Relaxed structures from a DFT study of these cases:
- tetrakis(dimethylamido)hafnium adsorbed on a full inhibitor layer of aniline (bound by aniline → aniline*; 1.3 per nm²) on bare Ir(111)
- the reaction Hf(NMe2)4 → C8H23HfN4* + H* (by C-H scission; Hf(NMe2)4 = tetrakis(dimethylamido)hafnium) at a full inhibitor layer of aniline (bound by aniline → aniline*; 1.3 per nm²) on bare Ir(111)
- tetrakis(dimethylamido)hafnium adsorbed on a full inhibitor layer of aniline (bound by aniline → aniline*; 1.3 per nm²), less one molecule per cell, on bare Ir(111)
- the reaction Hf(NMe2)4 → C8H23HfN4* + H* (by C-H scission; Hf(NMe2)4 = tetrakis(dimethylamido)hafnium) at a full inhibitor layer of aniline (bound by aniline → aniline*; 1.3 per nm²), less one molecule per cell, on bare Ir(111)

They can include metastable forms and reference structures, such as a clean host or a free molecule. Learned potentials proposed many of the starting structures, and made any amorphous part.

A slab (C20H38HfIr100N6), relaxed in r2SCAN+rVV10 with the first 50 atoms held:
165
Lattice="13.5546 0 0 -6.7773 11.7386 0 0 0 27.5" pbc="T T F"
Ir 0 1.565 6
Ir 2.711 1.565 6
Ir 5.422 1.565 6
Ir 8.133 1.565 6
Ir 10.844 1.565 6
Ir -1.355 3.913 6
Ir 1.356 3.913 6
Ir 4.066 3.913 6
Ir 6.777 3.913 6
Ir 9.488 3.913 6
Ir -2.711 6.261 6
Ir 0 6.261 6
Ir 2.711 6.261 6
Ir 5.422 6.261 6
Ir 8.133 6.261 6
Ir -4.066 8.608 6
Ir -1.355 8.608 6
Ir 1.356 8.608 6
Ir 4.066 8.608 6
Ir 6.777 8.608 6
Ir -5.422 10.956 6
Ir -2.711 10.956 6
Ir 0 10.956 6
Ir 2.711 10.956 6
Ir 5.422 10.956 6
Ir 1.355 0.783 8.213
Ir 4.066 0.783 8.213
Ir 6.777 0.783 8.213
Ir 9.488 0.783 8.213
Ir 12.199 0.783 8.213
Ir 0 3.13 8.213
Ir 2.711 3.13 8.213
Ir 5.422 3.13 8.213
Ir 8.133 3.13 8.213
Ir 10.844 3.13 8.213
Ir -1.356 5.478 8.213
Ir 1.355 5.478 8.213
Ir 4.066 5.478 8.213
Ir 6.777 5.478 8.213
Ir 9.488 5.478 8.213
Ir -2.711 7.826 8.213
Ir 0 7.826 8.213
Ir 2.711 7.826 8.213
Ir 5.422 7.826 8.213
Ir 8.133 7.826 8.213
Ir -4.066 10.174 8.213
Ir -1.355 10.174 8.213
Ir 1.355 10.174 8.213
Ir 4.066 10.174 8.213
Ir 6.777 10.174 8.213
Ir 0 0.016 10.392
Ir 2.712 0.012 10.388
Ir 5.428 0.002 10.425
Ir 10.834 -0.001 10.39
Ir -1.335 2.35 10.426
Ir 6.762 2.335 10.408
Ir 9.485 2.344 10.396
Ir 1.362 2.361 10.396
Ir 4.064 2.351 10.413
Ir -2.699 4.709 10.424
Ir 0.012 4.702 10.429
Ir 2.715 4.691 10.399
Ir 5.41 4.68 10.41
Ir 8.128 4.686 10.393
Ir -4.052 7.03 10.396
Ir -1.34 7.038 10.396
Ir 1.353 7.048 10.402
Ir 4.067 7.042 10.375
Ir 6.779 7.038 10.375
Ir -2.699 9.382 10.389
Ir 0.003 9.384 10.414
Ir 2.695 9.386 10.41
Ir 5.42 9.396 10.377
Ir 8.129 9.387 10.352
Ir 1.337 11.728 10.406
Ir 2.761 6.296 12.528
Ir -4.125 8.615 12.532
Ir -5.444 10.9 12.531
Ir -2.75 10.934 12.52
Ir 2.69 1.504 12.627
Ir -0.027 1.553 12.638
Ir 8.12 1.56 12.571
Ir 10.827 1.568 12.576
Ir -1.363 3.908 12.572
Ir 1.373 3.939 12.614
Ir 6.814 3.926 12.556
Ir 9.479 3.894 12.577
Ir -2.737 6.239 12.634
Ir 0.036 6.265 12.626
Ir 5.452 6.292 12.557
Ir 8.121 6.257 12.563
Ir -1.424 8.614 12.631
Ir 4.102 8.619 12.556
Ir 6.777 8.609 12.559
Ir 2.742 10.988 12.553
Ir 5.412 10.95 12.564
Ir 5.4 1.564 12.722
Ir 4.123 3.983 12.716
Ir 1.437 8.632 12.72
Ir -0.023 10.941 12.713
C 1.996 2.074 14.614
C 1.984 3.547 14.635
C 0.011 7.005 14.648
C -1.268 7.737 14.615
C 3.195 1.287 14.711
N 0.683 1.472 14.709
C 4.555 1.896 14.723
C 3.332 4.139 14.74
N -2.423 6.861 14.728
C 1.186 7.898 14.748
C -1.381 9.164 14.709
C -0.187 10.055 14.715
C 4.535 3.371 14.77
C 1.091 9.323 14.769
H 0.743 0.476 14.911
H -3.269 7.347 15.015
H 3.104 0.26 15.057
H 5.432 3.854 15.142
H 3.381 5.161 15.106
H 2.101 7.449 15.124
H -2.321 9.585 15.056
H 1.946 9.885 15.134
H 4.763 9.039 15.207
H 9.567 1.681 15.322
H 1.242 3.984 15.307
H -2.245 6.064 15.334
H 0.026 6.159 15.342
H 8.079 0.776 15.376
H 5.256 1.428 15.417
H 0.039 1.898 15.396
H 7.129 10.127 15.42
H -0.262 10.896 15.406
H -1.007 3.916 15.578
H 10.926 3.281 15.756
C 8.773 1.355 16.007
H 8.241 2.257 16.35
C -1.712 3.484 16.315
C 4.663 9.322 16.27
H 3.599 9.453 16.484
C 6.822 10.338 16.461
N 5.394 10.535 16.582
H -6.186 11.221 16.817
N -1.187 2.283 16.939
H 5.031 8.475 16.871
N 9.31 0.577 17.105
H -1.925 4.266 17.064
H 7.16 9.485 17.07
H 0.795 3.016 17.235
Hf 11.327 0.501 17.3
H 0.837 11.108 17.475
C -0.051 2.591 17.797
C 8.282 0.078 17.989
H 0.309 1.69 18.303
H 7.651 0.894 18.376
H -0.316 3.323 18.575
H 1.951 11.299 18.841
N 11.588 0.179 19.276
H 5.702 10.031 19.328
H 10.715 2.075 19.557
C 5.392 10.822 20.013
C 11.152 1.256 20.143
H 6.272 11.142 20.592
H 11.984 1.677 20.727
H 4.676 10.392 20.73
H 10.384 0.921 20.856

A slab (C20H38HfIr100N6), relaxed in r2SCAN+rVV10 with the first 50 atoms held:
165
Lattice="13.5546 0 0 -6.7773 11.7386 0 0 0 27.5" pbc="T T F"
Ir 0 1.565 6
Ir 2.711 1.565 6
Ir 5.422 1.565 6
Ir 8.133 1.565 6
Ir 10.844 1.565 6
Ir -1.355 3.913 6
Ir 1.356 3.913 6
Ir 4.066 3.913 6
Ir 6.777 3.913 6
Ir 9.488 3.913 6
Ir -2.711 6.261 6
Ir 0 6.261 6
Ir 2.711 6.261 6
Ir 5.422 6.261 6
Ir 8.133 6.261 6
Ir -4.066 8.608 6
Ir -1.355 8.608 6
Ir 1.356 8.608 6
Ir 4.066 8.608 6
Ir 6.777 8.608 6
Ir -5.422 10.956 6
Ir -2.711 10.956 6
Ir 0 10.956 6
Ir 2.711 10.956 6
Ir 5.422 10.956 6
Ir 1.355 0.783 8.213
Ir 4.066 0.783 8.213
Ir 6.777 0.783 8.213
Ir 9.488 0.783 8.213
Ir 12.199 0.783 8.213
Ir 0 3.13 8.213
Ir 2.711 3.13 8.213
Ir 5.422 3.13 8.213
Ir 8.133 3.13 8.213
Ir 10.844 3.13 8.213
Ir -1.356 5.478 8.213
Ir 1.355 5.478 8.213
Ir 4.066 5.478 8.213
Ir 6.777 5.478 8.213
Ir 9.488 5.478 8.213
Ir -2.711 7.826 8.213
Ir 0 7.826 8.213
Ir 2.711 7.826 8.213
Ir 5.422 7.826 8.213
Ir 8.133 7.826 8.213
Ir -4.066 10.174 8.213
Ir -1.355 10.174 8.213
Ir 1.355 10.174 8.213
Ir 4.066 10.174 8.213
Ir 6.777 10.174 8.213
Ir 0 0.017 10.394
Ir 2.712 0.012 10.39
Ir 5.428 0.001 10.429
Ir 10.834 -0.001 10.39
Ir -1.336 2.35 10.428
Ir 6.761 2.335 10.408
Ir 9.485 2.343 10.396
Ir 1.363 2.361 10.396
Ir 4.065 2.351 10.417
Ir -2.699 4.71 10.425
Ir 0.011 4.702 10.43
Ir 2.716 4.69 10.401
Ir 5.41 4.679 10.41
Ir 8.128 4.685 10.393
Ir -4.053 7.031 10.396
Ir -1.34 7.04 10.396
Ir 1.353 7.047 10.403
Ir 4.066 7.041 10.374
Ir 6.778 7.038 10.374
Ir -2.698 9.382 10.391
Ir 0.004 9.383 10.417
Ir 2.694 9.385 10.411
Ir 5.421 9.395 10.376
Ir 8.128 9.387 10.353
Ir 1.336 11.728 10.407
Ir 2.763 6.297 12.529
Ir -4.126 8.616 12.533
Ir -5.445 10.9 12.534
Ir -2.749 10.935 12.522
Ir 2.688 1.501 12.632
Ir -0.029 1.556 12.643
Ir 8.118 1.563 12.572
Ir 10.826 1.57 12.576
Ir -1.363 3.909 12.571
Ir 1.375 3.941 12.612
Ir 6.815 3.927 12.557
Ir 9.478 3.894 12.578
Ir -2.737 6.24 12.635
Ir 0.034 6.261 12.626
Ir 5.451 6.296 12.556
Ir 8.121 6.258 12.562
Ir -1.425 8.617 12.637
Ir 4.105 8.619 12.554
Ir 6.776 8.611 12.562
Ir 2.738 10.988 12.553
Ir 5.412 10.952 12.564
Ir 5.401 1.562 12.725
Ir 4.127 3.985 12.718
Ir 1.44 8.628 12.722
Ir -0.018 10.942 12.724
C 1.997 2.079 14.619
C 1.991 3.552 14.633
C -1.271 7.735 14.619
C 3.193 1.288 14.715
N 0.678 1.489 14.722
C 4.556 1.893 14.725
C 3.339 4.14 14.745
N -2.431 6.864 14.728
C 0.002 6.992 14.651
C -1.373 9.164 14.714
C -0.172 10.047 14.724
C 4.539 3.368 14.771
C 1.181 7.875 14.753
C 1.1 9.3 14.769
H 0.727 0.496 14.939
H -3.276 7.355 15.01
H 3.101 0.263 15.065
H 5.438 3.848 15.146
H 3.391 5.161 15.111
H 2.094 7.421 15.125
H -2.31 9.591 15.064
H 1.962 9.844 15.138
H 10.117 1.043 15.337
H 1.244 3.998 15.292
H -2.26 6.068 15.337
H 0.01 6.144 15.343
H 4.779 9.455 15.321
H 5.254 1.425 15.421
H 0.062 1.937 15.419
H -0.236 10.881 15.426
H -0.991 3.977 15.502
H 8.528 0.343 15.574
H 7.14 10.299 15.601
H 8.758 2.095 15.738
H 10.987 3.269 15.791
C 9.209 1.115 15.963
C -1.655 3.591 16.299
C 4.66 9.661 16.398
H 3.603 9.867 16.591
C 6.884 10.506 16.657
N 5.474 10.782 16.829
H 4.93 8.744 16.942
N -1.053 2.505 17.048
H -1.908 4.44 16.961
H -6.06 11.347 17.009
H 0.923 3.299 17.206
H 7.192 9.617 17.23
N 9.515 0.935 17.369
Hf 11.506 0.763 17.626
C 0.088 2.952 17.832
H 7.643 0.154 17.943
H 7.802 1.908 18.126
C 8.348 0.956 18.213
H 0.467 2.14 18.46
H -0.18 3.788 18.498
H 8.631 0.818 19.258
N 11.85 0.576 19.608
H 5.886 10.397 19.748
H 11.091 2.532 19.789
C 11.516 1.735 20.412
C 5.642 11.244 20.391
H -1.155 2.15 20.92
H 6.562 11.563 20.905
H 10.772 1.495 21.186
H 4.945 10.895 21.167

A slab (C20H38HfIr100N6), relaxed in r2SCAN+rVV10 with the first 50 atoms held:
165
Lattice="13.5546 0 0 -6.7773 11.7386 0 0 0 27.5" pbc="T T F"
Ir 0 1.565 6
Ir 2.711 1.565 6
Ir 5.422 1.565 6
Ir 8.133 1.565 6
Ir 10.844 1.565 6
Ir -1.355 3.913 6
Ir 1.356 3.913 6
Ir 4.066 3.913 6
Ir 6.777 3.913 6
Ir 9.488 3.913 6
Ir -2.711 6.261 6
Ir 0 6.261 6
Ir 2.711 6.261 6
Ir 5.422 6.261 6
Ir 8.133 6.261 6
Ir -4.066 8.608 6
Ir -1.355 8.608 6
Ir 1.356 8.608 6
Ir 4.066 8.608 6
Ir 6.777 8.608 6
Ir -5.422 10.956 6
Ir -2.711 10.956 6
Ir 0 10.956 6
Ir 2.711 10.956 6
Ir 5.422 10.956 6
Ir 1.355 0.783 8.213
Ir 4.066 0.783 8.213
Ir 6.777 0.783 8.213
Ir 9.488 0.783 8.213
Ir 12.199 0.783 8.213
Ir 0 3.13 8.213
Ir 2.711 3.13 8.213
Ir 5.422 3.13 8.213
Ir 8.133 3.13 8.213
Ir 10.844 3.13 8.213
Ir -1.356 5.478 8.213
Ir 1.355 5.478 8.213
Ir 4.066 5.478 8.213
Ir 6.777 5.478 8.213
Ir 9.488 5.478 8.213
Ir -2.711 7.826 8.213
Ir 0 7.826 8.213
Ir 2.711 7.826 8.213
Ir 5.422 7.826 8.213
Ir 8.133 7.826 8.213
Ir -4.066 10.174 8.213
Ir -1.355 10.174 8.213
Ir 1.355 10.174 8.213
Ir 4.066 10.174 8.213
Ir 6.777 10.174 8.213
Ir 8.127 9.388 10.35
Ir -0.002 0.018 10.389
Ir 2.711 0.012 10.386
Ir 5.436 0.006 10.427
Ir 8.116 0 10.435
Ir 10.829 0.003 10.391
Ir -1.341 2.349 10.423
Ir 4.066 2.35 10.415
Ir 6.774 2.328 10.436
Ir 9.48 2.342 10.409
Ir 1.364 2.362 10.391
Ir -2.701 4.711 10.426
Ir 0.014 4.703 10.426
Ir 2.718 4.69 10.398
Ir 5.414 4.678 10.411
Ir 8.132 4.68 10.391
Ir -4.052 7.032 10.389
Ir -1.341 7.039 10.393
Ir 1.352 7.049 10.4
Ir 4.064 7.041 10.369
Ir 6.778 7.039 10.372
Ir -2.698 9.384 10.385
Ir 0.004 9.389 10.414
Ir 2.693 9.389 10.404
Ir 5.419 9.396 10.37
Ir 6.813 3.95 12.55
Ir 2.759 6.294 12.526
Ir -4.127 8.619 12.523
Ir 4.101 8.622 12.549
Ir -5.444 10.901 12.53
Ir -2.751 10.936 12.517
Ir 2.674 1.505 12.63
Ir -0.028 1.554 12.626
Ir 10.875 1.589 12.58
Ir -1.361 3.916 12.568
Ir 1.373 3.944 12.615
Ir 9.483 3.924 12.584
Ir -2.735 6.247 12.645
Ir 0.027 6.264 12.621
Ir 5.443 6.295 12.554
Ir 8.121 6.265 12.552
Ir -1.427 8.614 12.626
Ir 6.774 8.611 12.555
Ir 2.752 10.938 12.565
Ir 5.432 10.938 12.558
Ir 5.371 1.551 12.696
Ir 4.117 3.987 12.717
Ir 1.432 8.623 12.71
Ir -0.048 10.924 12.7
Ir 8.09 1.61 12.8
H 9.499 0.746 13.547
C 1.993 2.078 14.61
C 1.983 3.551 14.639
C -0.004 7.002 14.64
C -1.28 7.737 14.622
C 3.181 1.281 14.709
N 0.663 1.502 14.724
C 4.542 1.882 14.714
C 3.334 4.136 14.741
N -2.454 6.895 14.722
C 1.176 7.884 14.74
C -1.376 9.165 14.708
C -0.178 10.049 14.713
C 4.531 3.358 14.765
C 1.097 9.308 14.762
C 7.818 1.821 14.929
H -3.281 7.444 14.95
H 0.674 0.52 14.991
H 7.015 2.545 15.04
H 3.086 0.255 15.056
H 5.425 3.843 15.148
H 3.39 5.155 15.112
H 2.088 7.426 15.109
H -2.314 9.596 15.05
H 1.961 9.852 15.131
H 7.471 0.829 15.242
H 10.647 1.129 15.201
H 8.455 6.283 15.171
H 0.062 2.036 15.348
H 1.255 3.982 15.332
H 0.018 6.156 15.329
H 5.233 1.406 15.413
H -2.393 6.1 15.383
H 6.745 6.572 15.384
H -0.248 10.878 15.422
H 11.66 3.219 15.522
N 8.908 2.243 15.731
H -0.735 4.502 15.749
C 7.684 6.427 15.94
C 9.926 1.258 16.027
H 9.482 0.274 16.234
C -1.496 3.909 16.275
H 7.895 7.367 16.477
N -2.558 4.743 16.813
N 7.615 5.281 16.823
H 10.499 1.552 16.92
Hf 9.095 3.886 16.909
H -0.976 3.333 17.063
H 5.525 5.398 17.103
H -1.278 6.345 17.373
C 6.455 5.357 17.69
C -2.05 5.685 17.797
H -2.858 6.328 18.16
H 8.331 1.138 18.322
H 6.406 4.486 18.346
H 6.476 6.26 18.319
H -1.598 5.183 18.666
N 8.828 3.125 18.766
C 8.459 1.792 19.186
H 9.199 5.04 19.56
H 7.511 1.798 19.745
H 9.219 1.345 19.845
C 8.974 4.022 19.895
H 8.049 4.076 20.488
H 9.782 3.708 20.571

A slab (C20H38HfIr100N6), relaxed in r2SCAN+rVV10 with the first 50 atoms held:
165
Lattice="13.5546 0 0 -6.7773 11.7386 0 0 0 27.5" pbc="T T F"
Ir 0 1.565 6
Ir 2.711 1.565 6
Ir 5.422 1.565 6
Ir 8.133 1.565 6
Ir 10.844 1.565 6
Ir -1.355 3.913 6
Ir 1.356 3.913 6
Ir 4.066 3.913 6
Ir 6.777 3.913 6
Ir 9.488 3.913 6
Ir -2.711 6.261 6
Ir 0 6.261 6
Ir 2.711 6.261 6
Ir 5.422 6.261 6
Ir 8.133 6.261 6
Ir -4.066 8.608 6
Ir -1.355 8.608 6
Ir 1.356 8.608 6
Ir 4.066 8.608 6
Ir 6.777 8.608 6
Ir -5.422 10.956 6
Ir -2.711 10.956 6
Ir 0 10.956 6
Ir 2.711 10.956 6
Ir 5.422 10.956 6
Ir 1.355 0.783 8.213
Ir 4.066 0.783 8.213
Ir 6.777 0.783 8.213
Ir 9.488 0.783 8.213
Ir 12.199 0.783 8.213
Ir 0 3.13 8.213
Ir 2.711 3.13 8.213
Ir 5.422 3.13 8.213
Ir 8.133 3.13 8.213
Ir 10.844 3.13 8.213
Ir -1.356 5.478 8.213
Ir 1.355 5.478 8.213
Ir 4.066 5.478 8.213
Ir 6.777 5.478 8.213
Ir 9.488 5.478 8.213
Ir -2.711 7.826 8.213
Ir 0 7.826 8.213
Ir 2.711 7.826 8.213
Ir 5.422 7.826 8.213
Ir 8.133 7.826 8.213
Ir -4.066 10.174 8.213
Ir -1.355 10.174 8.213
Ir 1.355 10.174 8.213
Ir 4.066 10.174 8.213
Ir 6.777 10.174 8.213
Ir 8.125 9.388 10.35
Ir 2.705 0.007 10.387
Ir 5.434 0.005 10.421
Ir 8.12 0.003 10.427
Ir 13.546 0.012 10.401
Ir -1.339 2.349 10.432
Ir 4.063 2.349 10.409
Ir 6.77 2.33 10.431
Ir 9.484 2.343 10.417
Ir 1.359 2.358 10.392
Ir -2.704 4.71 10.431
Ir 0.012 4.703 10.424
Ir 2.716 4.69 10.397
Ir 5.411 4.68 10.406
Ir 8.131 4.682 10.388
Ir -4.05 7.03 10.393
Ir -1.34 7.039 10.392
Ir 4.067 7.048 10.376
Ir 6.78 7.042 10.381
Ir 1.354 7.05 10.398
Ir -2.698 9.383 10.384
Ir 0.007 9.39 10.411
Ir 2.699 9.395 10.411
Ir 5.421 9.399 10.382
Ir 4.058 11.737 10.398
Ir 6.81 3.948 12.543
Ir 2.758 6.292 12.526
Ir -4.121 8.613 12.527
Ir -5.435 10.892 12.526
Ir -2.752 10.934 12.513
Ir 2.732 10.983 12.549
Ir 2.673 1.5 12.625
Ir -0.029 1.566 12.625
Ir 10.839 1.571 12.563
Ir -1.356 3.919 12.573
Ir 1.371 3.942 12.617
Ir 9.485 3.914 12.596
Ir -2.728 6.25 12.649
Ir 0.034 6.268 12.619
Ir 5.447 6.288 12.561
Ir 8.125 6.26 12.562
Ir -1.418 8.624 12.619
Ir 4.095 8.608 12.551
Ir 6.781 8.601 12.557
Ir 5.372 1.548 12.685
Ir 8.126 1.585 12.715
Ir 4.116 3.977 12.706
Ir 1.438 8.629 12.709
Ir -0.026 10.936 12.695
Ir 5.417 10.942 12.663
H 5.403 10.926 14.254
C 1.992 2.052 14.603
C 1.987 3.526 14.634
C 0.012 7.025 14.634
C -1.26 7.764 14.605
C 3.176 1.247 14.699
N 0.662 1.478 14.713
C 4.539 1.843 14.7
C 4.528 3.316 14.743
C 3.34 4.106 14.733
N -2.42 6.909 14.713
C 1.195 7.901 14.739
C -1.356 9.192 14.698
C -0.156 10.073 14.706
H 10.813 1.562 14.757
C 7.976 1.823 14.842
C 1.117 9.326 14.758
H -3.26 7.437 14.937
H 3.075 0.221 15.044
H 0.667 0.49 14.958
H 7.062 2.391 15.009
H -2.294 9.621 15.042
H 5.429 3.791 15.101
H 3.405 5.121 15.113
H 2.106 7.442 15.111
H 1.982 9.87 15.124
H 7.847 0.801 15.222
H 1.261 3.96 15.324
H 6.35 5.917 15.317
H 0.019 6.171 15.311
H 5.234 1.368 15.396
H 0.065 1.999 15.351
H -1.121 3.767 15.444
H -2.304 6.14 15.403
H -0.222 10.908 15.407
N 9.044 2.468 15.513
H 8.181 7.876 15.592
C 10.211 1.654 15.701
H 9.957 0.629 16.005
C 6.784 5.594 16.278
H 6.645 4.505 16.361
N 8.191 5.915 16.394
H 10.883 2.08 16.462
C -1.072 4.109 16.488
Hf 9.303 4.223 16.548
C 8.408 7.335 16.526
H -0.199 4.768 16.582
N -2.286 4.811 16.841
H -4.111 7.548 16.812
H 6.201 6.045 17.097
H -0.873 3.247 17.15
H 7.763 7.763 17.31
H -1.367 6.406 17.894
H 8.948 1.564 18.083
C -2.099 5.599 18.053
N 8.687 3.628 18.399
H -3.038 6.067 18.365
C 8.645 2.257 18.868
H -1.746 4.985 18.894
H 8.197 5.56 19.068
H 7.629 1.977 19.186
C 8.235 4.533 19.436
H 9.306 2.101 19.735
H 7.226 4.266 19.786
H 8.896 4.509 20.317

A slab (C14H31HfIr100N5), relaxed in r2SCAN+rVV10 with the first 50 atoms held:
151
Lattice="13.5546 0 0 -6.7773 11.7386 0 0 0 25" pbc="T T F"
Ir 0 1.565 6
Ir 2.711 1.565 6
Ir 5.422 1.565 6
Ir 8.133 1.565 6
Ir 10.844 1.565 6
Ir -1.355 3.913 6
Ir 1.356 3.913 6
Ir 4.066 3.913 6
Ir 6.777 3.913 6
Ir 9.488 3.913 6
Ir -2.711 6.261 6
Ir 0 6.261 6
Ir 2.711 6.261 6
Ir 5.422 6.261 6
Ir 8.133 6.261 6
Ir -4.066 8.608 6
Ir -1.355 8.608 6
Ir 1.356 8.608 6
Ir 4.066 8.608 6
Ir 6.777 8.608 6
Ir -5.422 10.956 6
Ir -2.711 10.956 6
Ir 0 10.956 6
Ir 2.711 10.956 6
Ir 5.422 10.956 6
Ir 1.355 0.783 8.213
Ir 4.066 0.783 8.213
Ir 6.777 0.783 8.213
Ir 9.488 0.783 8.213
Ir 12.199 0.783 8.213
Ir 0 3.13 8.213
Ir 2.711 3.13 8.213
Ir 5.422 3.13 8.213
Ir 8.133 3.13 8.213
Ir 10.844 3.13 8.213
Ir -1.356 5.478 8.213
Ir 1.355 5.478 8.213
Ir 4.066 5.478 8.213
Ir 6.777 5.478 8.213
Ir 9.488 5.478 8.213
Ir -2.711 7.826 8.213
Ir 0 7.826 8.213
Ir 2.711 7.826 8.213
Ir 5.422 7.826 8.213
Ir 8.133 7.826 8.213
Ir -4.066 10.174 8.213
Ir -1.355 10.174 8.213
Ir 1.355 10.174 8.213
Ir 4.066 10.174 8.213
Ir 6.777 10.174 8.213
Ir 0.002 0.004 10.397
Ir 2.711 0.013 10.376
Ir 5.422 0.009 10.4
Ir -1.329 2.335 10.415
Ir 6.757 2.342 10.395
Ir 9.487 2.341 10.38
Ir 1.366 2.354 10.388
Ir 4.059 2.353 10.405
Ir -2.699 4.687 10.379
Ir 0.021 4.683 10.397
Ir 2.718 4.695 10.406
Ir 5.405 4.684 10.4
Ir 8.126 4.688 10.381
Ir -4.063 7.035 10.374
Ir -1.345 7.038 10.375
Ir 6.772 7.04 10.372
Ir 1.369 7.057 10.41
Ir 4.061 7.062 10.411
Ir -2.707 9.394 10.372
Ir 0.024 9.389 10.416
Ir 5.404 9.39 10.396
Ir 8.135 9.383 10.357
Ir 1.361 11.726 10.409
Ir 4.056 11.724 10.413
Ir 2.712 9.397 10.517
Ir 8.115 1.6 12.538
Ir 10.833 1.604 12.542
Ir 6.818 3.935 12.545
Ir -0.025 6.238 12.537
Ir 2.714 6.293 12.549
Ir 5.456 6.265 12.545
Ir -4.067 8.59 12.55
Ir -1.391 8.586 12.537
Ir 6.814 8.593 12.527
Ir -5.426 10.892 12.527
Ir -2.711 10.896 12.533
Ir -0.022 1.55 12.626
Ir 2.694 1.487 12.62
Ir -1.363 3.924 12.559
Ir 1.362 3.937 12.627
Ir 9.496 3.929 12.557
Ir -2.718 6.248 12.553
Ir 8.15 6.252 12.553
Ir -0.018 10.974 12.555
Ir 5.437 10.956 12.552
Ir 5.394 1.542 12.708
Ir 4.116 3.972 12.709
Ir 1.268 8.574 12.804
Ir 4.152 8.586 12.786
Ir 2.702 11.065 12.781
C 2.011 2.027 14.603
C 1.994 3.497 14.636
C 3.203 1.233 14.699
N 0.68 1.456 14.72
C 4.566 1.838 14.708
C 3.347 4.074 14.735
C 4.548 3.308 14.759
H 6.715 8.543 14.936
N 2.652 11.541 14.945
H 3.114 0.202 15.032
H 0.699 0.473 14.982
H 10.606 1.563 14.959
H -0.108 6.424 14.994
N 0.863 8.31 14.98
H -1.251 8.497 14.963
N 4.595 8.512 14.966
H 5.953 10.131 15.039
H 8.193 1.519 15.13
H 5.446 3.79 15.135
H 3.399 5.073 15.134
H 1.651 6.35 15.064
H 5.202 6.482 15.102
Hf 2.681 9.427 15.109
H 0.546 11.73 15.101
H 11.515 0.065 15.196
H -0.386 10.018 15.167
H 1.267 3.923 15.335
C 10.578 0.567 15.438
H 5.261 1.365 15.404
H 0.088 1.992 15.352
C 0.789 6.913 15.416
C -0.369 8.964 15.438
C 5.868 9.098 15.379
C 8.23 0.471 15.468
H 3.498 6.8 15.471
C 4.508 7.191 15.584
H 10.49 0.713 16.522
H 0.724 6.854 16.51
H -0.478 8.859 16.523
H 5.968 9.045 16.47
H 8.252 0.446 16.566
H 4.734 7.262 16.655
N 2.664 9.398 17.206
H 4.489 10.471 17.187
H 0.916 8.366 17.773
C 3.784 10.019 17.886
C 1.796 8.83 18.21
H 4.349 9.29 18.492
H 3.454 10.813 18.575
H 2.314 8.062 18.808
H 1.445 9.596 18.921
